DFT results

MoN (Pnma), Cl trapped at a vacancy of Mo, Cl next to 5 Mo and 6 N, host N displaced off the lattice sites, including the vacancy's formation, Cl taken from HCl with release of H2, removed Mo referred to the pure element by RPBE on rescaled r2SCAN geometries (remark: not checked against measurements; the defect's cell may have distorted, which slightly raises its energy) -> solution energy (without zero-point energy) 5.68 eV, solution energy (with zero-point energy from r2SCAN) 5.69 eV
Nb (niobium metal) (Im-3m), interstitial chlorine atom, most stable site, Cl next to 6 Nb, Cl taken from HCl with release of H2 by r2SCAN+rVV10 on rescaled r2SCAN geometries (remark: not checked against measurements) -> solution energy (without zero-point energy) 1.49 eV, solution energy (with zero-point energy from r2SCAN) 1.50 eV
WN (Pm-3m), V on W's site by optB86b-vdW on r2SCAN geometries (remark: not checked against measurements) -> solution energy (against bulk V and bulk W) -0.63 eV
RhAl (rhodium aluminide) (Pm-3m), substitutional lanthanum impurity at the rhodium site, rich limits set by the pure elements or spontaneous vacancies, ignoring other compounds by PBEsol on r2SCAN geometries (remark: not checked against measurements; may not be converged with the cell's size) -> solution energy (Rh-rich, La from bulk La) 5.98 eV, solution energy (Al-rich, La from bulk La) 4.04 eV